{"formula": "FeZn6", "sg": "Fm-3m", "case": "+3% biaxial strain in the (111) plane, other dimensions held", "xc": "MACE-MPA-0 (machine-learned potential)", "strain energy Es [meV/atom]": 16.10, "mean in-plane stress (negative in compression) [GPa]": 5.236}
{"formula": "Sc5RbTe4Se4", "sg": "Cm, #8", "case": "+3.6% (001) biaxial strain", "xc": "DFT-PBEsol", "strain energy Es [meV/atom]": 14.65, "mean in-plane stress (negative in compression) [GPa]": 2.302}
{"formula": "Ga5P2AsSb2", "sg": "I-4m2", "case": "-3% biaxial strain in the (001) plane, other dimensions held", "xc": "PET-MAD-S 1.6 (machine-learned potential)", "strain energy Es [meV/atom]": 20.55, "mean in-plane stress (negative in compression) [GPa]": -4.884}
{"formula": "Y2Si2O7", "sg": "Fd-3m", "case": "+1% uniaxial strain along [110]", "xc": "DFT-PBEsol", "strain energy Es [meV/atom]": 1.029, "uniaxial stress σ (positive in tension) [GPa]": 3.361}
{"formula": "6H-ZnS", "sg": "P63mc", "case": "+3% uniaxial strain along [11-20]", "xc": "SevenNet-l3i5 (machine-learned potential)", "strain energy Es [meV/atom]": 4.422, "uniaxial stress σ (positive in tension) [GPa]": 2.314}
{"formula": "Fe3Co2Ni7", "sg": "C2", "case": "+2% biaxial strain in the (001) plane", "xc": "PET-OMat-S (machine-learned potential)", "strain energy Es [meV/atom]": 10.42, "mean in-plane stress (negative in compression) [GPa]": 7.296}
{"formula": "Cd5S3Te2", "sg": "Imm2, #44", "case": "+1.5% (010) biaxial strain", "xc": "DFT-HSE06", "remark": "doubtful: two programs disagree under PBEsol", "strain energy Es [meV/atom]": 3.209}
{"formula": "CoI3", "sg": "C2/m", "case": "-1.6% uniaxial strain along [010]", "xc": "rev-vdW-DF2", "strain energy Es [meV/atom]": 1.454, "uniaxial stress σ (positive in tension) [GPa]": -0.943}